First-principles data

Within PBEsol, K4PbP2 (space group R-3m, No. 166) (remark: without LO-TO splitting) is found to have a top optical phonon of 225 cm⁻¹.

ZrNbZn2 (space group Amm2) was studied in r2SCAN, where its density of states within about 0.2 eV of the Fermi level equals 0.940 states/eV per atom and its mean Fermi velocity equals 3.190 10⁵ m/s.

CuIn4 (space group C2/m) was studied in PET-MAD-S 1.6 (machine-learned potential) (remark: doubtful: it relaxed to a cell whose proportions differ from the given one's by over 8%), where its lowest optical phonon at the zone centre (negative if imaginary) equals 21.02 cm⁻¹.

Within PBEsol, Li4AsH (space group I41/a) (remark: without LO-TO splitting) is found to have a top optical phonon of 937 cm⁻¹.

Within optB88-vdW, Cd4SSeTe2 (space group P3m1) (+1% uniaxial strain along [0001]) is found to have a volume of 32.2 Å³ per atom.

MoP2 (space group C2/m, No. 12) ([010]–[001] shear strain: +3.38%) was studied in optB88-vdW, where its density of states within about 0.2 eV of the Fermi level equals 0.237 states/eV per atom.

A two-dimensional crystal of WMoSe4 (+2% equibiaxial in-plane strain) was studied in PBE0@PBE, where its electron affinity equals 3.45 eV.

ZnGeN2 (space group R3m) (on the lattice of ZnSiN2) was studied in PBE+D3(BJ) (remark: doubtful), where its mean distance from the Ge site to its first shell of neighbours equals 1.746 Å.

Within r2SCAN, BaCaZr2O6 (space group P4/mmm) is found to have a density of 5.259 g/cm³, a mean distance to the nearest neighbour of 2.237 Å, a lattice constant a of 4.160 Å, a lattice constant c of 8.316 Å and a mean distance from the Ba site to its 12 nearest neighbours of 2.983 Å.

A two-dimensional crystal of PbO (with the lattice vectors of SnO) was studied in r2SCAN (remark: doubtful), where its ionization potential equals 5.15 eV.

Within r2SCAN, NiAgSn2Al2 (space group P-6m2, No. 187) is found to have a computed band gap of 0.00 eV.

Within vdW-DF2, ZnSnO2 (space group P4mm) is found to have a lowest optical phonon at the zone centre (negative if imaginary) of 150.5 cm⁻¹.

Within LDA, Zn2SSe (space group Cm, No. 8) is found to have a computed smallest direct gap of 1.458 eV.

Experiment gives PtFe (CuAuI type, P4/mmm) an ordered moment of 2.8 μB (for Fe, 300 K, ordered, moment parallel to c, neutron diffraction). PtFe (space group R-3m, No. 166) was studied in PBE, where its density of states within about 0.2 eV of the Fermi level equals 0.814 states/eV per atom, its mean Fermi velocity equals 4.251 10⁵ m/s, its spin polarisation near the Fermi level equals -54.94 % and its largest spin moment on one atom equals 2.892 μB.

PtPdSi (space group F-43m, No. 216) (+3% [001] uniaxial strain, lateral dimensions fixed) was studied in PET-MAD-S 1.6 (machine-learned potential) (remark: without LO-TO splitting), where its top optical phonon equals 292 cm⁻¹.

Within PBE, Sr2HfRuO6 (space group P4/mmm, No. 123) ((100)-plane biaxial strain: -1.6%) (remark: doubtful) is found to have a net moment of 0.19 μB per atom.

ScBa2BiO6 (space group P4/mmm, No. 123) was studied in PBEsol, where its volume equals 14.9 Å³ per atom.

WMoS3Te (space group P3m1) (-1.5% biaxial strain in the (0001) plane) was studied in HSE06, where its computed smallest direct gap equals 1.443 eV.

TaW2MoSe8 (space group Pmm2, No. 25) ((010)-plane biaxial strain: +1%) was studied in PBE+D3(BJ), where its volume equals 20.5 Å³ per atom.

Within PBEsol, RuCo2NiSi8 (space group Cmmm) (+2% biaxial strain in the (001) plane) is found to have a volume of 13.5 Å³ per atom.

Li4NCl (space group R-3m, No. 166) ((0001)-plane biaxial strain: -3%) was studied in WC (remark: doubtful), where its hole mass (harmonic mean over directions) equals 0.989 m_e.

Within PBEsol, a two-dimensional crystal of AsSbSeTe2 (remark: doubtful) is found to have an electron affinity of 4.16 eV.

Ti2S3Te (space group P3m1, No. 156) was studied in PBE+D3(BJ), where its lattice constant a equals 3.364 Å, its lattice constant c equals 12.23 Å, its density equals 4.427 g/cm³, its mean distance to the nearest neighbour equals 2.481 Å, its shortest distance from S to its first shell of neighbours equals 2.370 Å and its longest distance from S to its first shell of neighbours equals 2.454 Å.

Within LDA, As3Se2S (space group P-3m1, No. 164) (pressure: 10 GPa) is found to have a density of states within about 0.2 eV of the Fermi level of 0.454 states/eV per atom.